First-principles data

Hg$_{2}$Ag$_{4}$Ge$_{2}$TeS$_{3}$Se$_{4}$ (P1) was studied in CAM-B3LYP (remark: doubtful: it includes the strain energy of another functional's geometry), where its ΔE$_{mix}$ vs. C2 Ag$_{2}$HgGeS$_{2}$Se$_{2}$ and C2 Ag$_{2}$HgGeTe$_{2}$Se$_{2}$ equals 12.29 meV/atom.

HgAg$_{2}$GeTeSSe$_{2}$ (P1) was studied in vdW-DF-cx (remark: doubtful: it includes the strain energy of another functional's geometry), where its ΔE$_{mix}$ vs. C2 Ag$_{2}$HgGeS$_{2}$Se$_{2}$ and C2 Ag$_{2}$HgGeTe$_{2}$Se$_{2}$ equals 5.027 meV/atom.

Hg$_{2}$Ag$_{4}$Ge$_{2}$Te$_{3}$SSe$_{4}$ (P1) was studied in CAM-B3LYP (remark: doubtful: it includes the strain energy of another functional's geometry), where its ΔE$_{mix}$ vs. C2 Ag$_{2}$HgGeS$_{2}$Se$_{2}$ and C2 Ag$_{2}$HgGeTe$_{2}$Se$_{2}$ equals 10.88 meV/atom.